First-principles data

HSE06@PBE run on rock salt KF(110) surface, 3.8 Å thick finished: calculated smallest direct gap = 6.777 eV; vs experiment: bulk KF (rocksalt, Fm-3m): band gap = 10.9 eV (80 K, direct, Γ15(3/2)-Γ1 interband threshold, optical absorption)
optB86b-vdW run on orthorhombic S1 Se3 Tl4 (space group #42) (remark: doubtful: it includes the strain energy of another functional's geometry) finished: energy of mixing from TlSe and TlS in the I4/mcm structure = 3.191 meV/atom
DFT (PBE) run on monoclinic Al3 In1 Mg10 (space group #8) finished: volume = 22.0 Å³ per atom
DFT (r2SCAN) run on Ga3AlPAs3 (space group Cm) finished: volume = 22.1 Å³ per atom
revPBE run on rock salt ZrN (space group #225) finished: density of states within about 0.2 eV of the Fermi level = 0.325 states/eV per atom, mean Fermi velocity = 10.36 10⁵ m/s
DFT (PBEsol) run on monoclinic Hf1 N8 Pb2 Si3 (space group #6) finished: electron effective mass = 0.38 electron masses
DFT (PBEsol) run on tetragonal C3 Hf1 Ta2(110) surface (space group #139), 6.7 Å thick finished: work function = 3.34 eV
DFT (PBE) run on tetragonal As2 Hf1 Mg1 (space group #122) finished: calculated band gap = 1.18 eV
DFT (PBEsol) run on tetragonal C2 Nb1 Ta1 (space group #123) finished: volume = 11.0 Å³ per atom
DFT (PBE) run on MnP-type NiGe(100) surface, 7.9 Å thick (remark: doubtful: it includes the strain energy of another functional's geometry) finished: surface energy = 1.64 J/m²
DFT (PBEsol) run on tetragonal Ba2 Ca1 O12 Sr1 Ti4 (space group #139) finished: formation energy = -3.23 eV per atom
DFT (PBEsol) run on tetragonal O8 Sc1 Ta1 Ti2 (space group #82) (remark: doubtful: it includes the strain energy of another functional's geometry) finished: formation energy = -3.16 eV per atom
DFT (r2SCAN) run on Mg4ZnO5 (space group C2/m), (100) surface, 17.2 Å film finished: electron affinity = 3.83 eV
DFT (PBEsol) run on CuAlW2O8 (space group C2/c) finished: electron effective mass = 1.53 electron masses
SevenNet-0 (machine-learned potential) run on orthorhombic Hg1 Pb3 Se1 Te3 (space group #38) finished: formation energy = -0.36 eV per atom
DFT (PBEsol) run on orthorhombic Nb1 O4 V1 (space group #44) finished: volume = 17.5 Å³ per atom
DFT (PBEsol) run on Ge2 Th1, thin (001)-oriented layer, ≈10 Å thick, Th → Sc substitution at the outermost Th sites finished: work function = 3.89 eV
DFT (PBEsol) run on Ag1 Cu2 Sn1, thin (100)-oriented layer, around 9 Å in thickness, indices relative to the ordered structure's axes, outermost Sn exchanged for Ta finished: density of states within about 0.2 eV of the Fermi level = 0.655 states/eV per atom
DFT (r2SCAN) run on trigonal Ge3 Si7 Sn2 (space group #156), neutral vacant germanium site (Va_Ge) (site 2 of 3), 36-atom supercell, elemental reference states finished: formation energy = 3.74 eV
DFT (r2SCAN) run on trigonal Ag1 Cu2 Ni1 (space group #156) finished: density of states within about 0.4 eV of the Fermi level = 0.629 states/eV per atom
DFT (PBE) run on trigonal C1 Hf2 N2 Ti1 (space group #164) (remark: without LO-TO splitting) finished: highest zone-center phonon = 625 cm⁻¹
DFT (PBEsol) run on trigonal As1 In2 N1 (space group #156) finished: density of states within about 0.4 eV of the Fermi level = 0.183 states/eV per atom
PBE+D3(BJ) run on WTaS2Se2 (space group P3m1), As substituting for Se (next to 3 Ta), 1 in 8 finished: lattice constant a = 3.271 Å, lattice constant c = 12.43 Å, mean distance from the doped site to its 3 nearest neighbours = 2.670 Å, change in volume per atom = -0.550 %
DFT (PBEsol) run on monoclinic Sb4 Se1 Te5(010) surface (space group #8), 6.3 Å thick finished: work function = 4.40 eV